Calculated properties

Q: What does r²SCAN on r²SCAN+rVV10 geometries give for an unsupported 6-cation-layer (010) slab cleaved from ferroelectric o-ZrO$_{2}$ (Pca21) (polar axis [001], HCl-covered surfaces (2 HCl/27 Å² each)) (remark: not checked against measurements; sensitive to the arrangement of H)?
A: The absolute vacuum-level difference between the two surfaces is 0.00 eV.

Q: What does LDA on r²SCAN+rVV10 geometries give for a free-standing (112) slab of tetragonal (P42/nmc) HfO$_{2}$ with 8 cation layers (1 adsorbed HF per face per 36 Å² surface unit cell, indices based on a 3.6 × 3.6 × 5.2 Å unit cell) (remark: not checked against measurements; it may have no barrier to the lower form; sensitive to the arrangement of H; only metastable)?
A: The absolute vacuum-level difference between the two surfaces is 0.00 eV.

Q: What does r²SCAN on r²SCAN+rVV10 geometries give for an unsupported 8-cation-layer (110) slab cleaved from ferroelectric o-Hf$_{0.5}$Zr$_{0.5}$O$_{2}$ (Pca21) (spontaneous polarization along c, Hf/Zr/Hf/Zr plane sequence, top and bottom surfaces each with 3 HF added per 37 Å²) (remark: not checked against measurements; sensitive to the arrangement of H)?
A: The absolute vacuum-level difference between the two surfaces is 0.00 eV.

Q: What does r²SCAN on r²SCAN+rVV10 geometries give for a freestanding (101)-oriented rutile TiO$_{2}$ (P42/mnm) film 6 cation layers thick (2 by 1 cell, each surface having taken up 1 NH$_{3}$ for every 50 Å²) (remark: not checked against measurements; sensitive to the arrangement of H)?
A: The absolute vacuum-level difference between the two surfaces is 0.00 eV.

Q: What does r²SCAN+rVV10 give for an unsupported (001) thin film of β-phase (C2/m) Ga$_{2}$O$_{3}$ with a thickness of 6 cation layers (hkl for a 12.2 × 3.0 × 5.8 Å cell, 2×1 in-plane cell, +2 HCl per face per 37 Å²) (remark: not checked against measurements; sensitive to the arrangement of H)?
A: The absolute vacuum-level difference between the two surfaces is 0.00 eV and the shift in bulk-based ionization potential from the bare-slab value (averaged over both surfaces) is -1.57 eV.

Task: estimate the r²SCAN on r²SCAN+rVV10 geometries result for free-standing α-Al$_{2}$O$_{3}$ in the corundum structure (R$\bar{3}$c, (01$\bar{1}$2) slab, thickness = 8 cation layers) (indices for (a, b, c) = (4.8, 4.8, 13.0) Å, substitutional NH on O sites, 1 per 24 Å² on each side) (remark: not checked against measurements; sensitive to the arrangement of H).
Answer: absolute vacuum-level difference between the two surfaces 0.00 eV